Task: estimate the DFT-LDA result for the neutral V_{Sc} defect (site 1 of 2) in Sc3TiN4 (scandium titanium nitride) in Cmmm (32-atom supercell).
Answer: DOS within ~0.4 eV of EF 0.108 states/eV per atom

Q: What does r2SCAN meta-GGA give for a vanadium substitutional on Nb in Hf-Nb-Fe compound HfNb2Fe9 in R-3m (on 1 of 6 sublattice sites) (remark: doubtful)?
A: The DOS within ~0.4 eV of EF is 0.710 states/eV per atom, the spin polarisation in the vicinity of the Fermi level is -5.29 %, the total magnetization of the cell is 53.95 Bohr magnetons and the maximum local spin moment is 2.603 Bohr magnetons.

Task: estimate the r2SCAN meta-GGA result for the neutral V_{Ag} defect (site 1 of 2) in Au-Ag-Al compound Au4Ag3Al in P4/mmm (32-atom supercell).
Answer: DOS within ~0.4 eV of EF 0.274 states/eV per atom

Q: What does DFT (PBEsol) give for the Li-Cu-Ag-Zn compound LiCu2Ag2Zn4 in Immm?
A: The DOS within ~0.4 eV of EF is 0.262 states/eV per atom and the mixing enthalpy with respect to I4/mmm LiAg4Zn4 and I4/mmm LiCu4Zn4 is 25.74 meV atom⁻¹.